wurtzite Al0.67Sc0.33N with Hf on 18.8% of the cation sites and compensating vacancies on 6.25% of the cation sites (stress-free, one quasi-random Al20Sc16Hf9N48 cell, single domain) was studied in DFT (r2SCAN) (remark: the same calculation in r2SCAN+rVV10 missed its lab check), where its piezoelectric coefficient d33 equals 107.1 pm/V, its piezoelectric coefficient d31 equals -35.4 pm/V, its piezoelectric coefficient d15 equals -0.4 pm/V and its d33,f piezo coefficient of a clamped thin film (c-axis direction) equals 35.69 pm/V.
Within r2SCAN+rVV10, wz-AlN:Sr,Ti with 4.17% Sr and 4.17% Ti as percentages of all cation sites (fully relaxed, single Al44Sr2Ti2N48 SQS, single domain) (remark: this method missed its lab check) is found to have a piezoelectric coefficient d33 of 6.6 pm/V, a piezoelectric coefficient d31 of -2.5 pm/V, a piezoelectric coefficient d15 of -3.1 pm/V and a d33,f piezo coefficient of a clamped thin film (c-axis direction) of 4.89 pm/V.